Calculated properties

rhombohedral BiI$_6$NaTl$_2$ (space group R3, rhombohedral), tellurium substitutional on iodine (site 1 of 2), site fraction 1/18
functional: HSE06
theoretical largest gap near E$_F$: 1.715 eV
theoretical occupied-unoccupied gap: 0.995 eV
total spin moment m$_s$ of the cell: 1 μ_B
largest on-site spin moment: 0.459 μ_B